DFT results

Ge, Nb on a lattice site (Nb_{Ge}), charge 0, spin moment 1 μB, Nb off-site after relaxation, vacancy–interstitial-like geometry by DFT-HSE06 (remark: rough, as its electronic state depends on the k-points) → d(Nb–Ge) for the 6th closest Ge atom among the neighbours of Nb and of its initial site 2.67 angstrom, k_stretch(Nb–Ge) for the 6th closest Ge to Nb among those adjacent to it or to its initial site 3.4 eV/Å², d(Nb–Ge) for the 7th closest Ge atom among the neighbours of Nb and of its initial site 2.98 angstrom, k_stretch(Nb–Ge) for the 7th closest Ge to Nb among those adjacent to it or to its initial site 1.6 eV/Å², d(Nb–Ge) for the 8th closest Ge atom among the neighbours of Nb and of its initial site 2.99 angstrom, k_stretch(Nb–Ge) for the 8th closest Ge to Nb among those adjacent to it or to its initial site 2.0 eV/Å²